According to MACE-MPA-0 (machine-learned potential), CuZn3Te4 (P-43m) (+1% biaxial strain in the (110) plane) has a ΔE vs. the undeformed cell of 1.240 meV/atom and a mean in-plane stress (negative in compression) of 0.681 GPa.
At the r²SCAN+rVV10 level, SnLa2BaO6 (#146) shows an atomic volume of 17 Å^3/atom.
According to PBEsol, BiCa2SbO6 (#146) has an E_f of -2.1 eV atom⁻¹.
According to PBEsol, TlNa2PSe4 (#121) (at 4 GPa) has a minimum optical phonon frequency ω_min at the Γ point (imaginary modes negative) of -43.57 1/cm, an average electronic part of the relative permittivity of 7.584, a directionally averaged long-wavelength refractive index of 2.754 and a birefringence n∥ − n⊥ relative to the optic axis of 0.253.
At the r²SCAN+SOC level, GaAgSiSe4 (#82) shows an E_f of -0.5 eV atom⁻¹.
According to MS0, Cu4NbIn (#216) has an E_f of 0.1 eV atom⁻¹.
At the HSE06 level, Ni2PtCu3 (#156) shows an atomic volume of 13 Å^3/atom.
According to r2SCAN, Ti2Rh (I4/mmm) (remark: without LO-TO splitting) has a top zone-centre optical mode of 352 1/cm.